compound	space group	system	method	remark	result	experimental value
Y3Ru3Ga8	C2/m	Pt_Ru defect (4-fold site), sublattice concentration 1/6	r²SCAN	-	substitution energy -1.39 eV	-
RbMo3Se3	P63/m	-	HISS+SOC	-	calculated band gap 0.00 eV	-
GaAl7N8	Amm2	neutral Al vacancy (site 1 of 5), 48-atom cell	GGA-PBEsol	doubtful	net spin moment of the cell 0.387 μB; largest spin moment on one atom 0.040 μB	-
Y3ZrO	R-3m	Ti_Zr defect, sublattice concentration 1/7	GGA-PBEsol	-	substitution energy 0.28 eV	-
Rh3Cu7	C2/m	(110) surface, 7.0 Å film	BEEF-vdW	doubtful: it includes the strain energy of another functional's geometry	surface energy 1.71 J/m²	-
Tl2ZnSiTe4	I-42m	(100) surface, 8.3 Å film	r²SCAN+SOC	doubtful: it includes the strain energy of another functional's geometry	surface energy 0.18 J/m²	-
SnPtS2Se2	-	S_Se^{0} defect (next to 1 Pt and 2 Sn) in a sheet, supercell size: 36 atoms	GGA-PBEsol	doubtful	electron affinity 4.56 eV	-
Zr	Fm-3m	(110) surface, 7.9 Å film	GGA-PBEsol	-	surface energy 1.82 J/m²	Zr (α (hcp), P63/mmc): mean surface energy 1.9 J/m²
MoAl5	P6322	Mn_Mo defect, sublattice concentration 1/6	HSE	-	substitution energy 3.02 eV	-
CaB2C2	I4/mcm	(100) face, film thickness 5.3 Å	DFT-LDA	doubtful: it includes the strain energy of another functional's geometry	surface energy 2.72 J/m²	-
Pb5Se3Te2	Immm	-	SCAN	-	calculated widest gap near the Fermi level 0.565 eV; calculated gap between filled and empty levels 0.565 eV	-
MoWGe2Si2	Amm2	-	N12	doubtful: it includes the strain energy of another functional's geometry	formation energy -0.46 eV per atom	-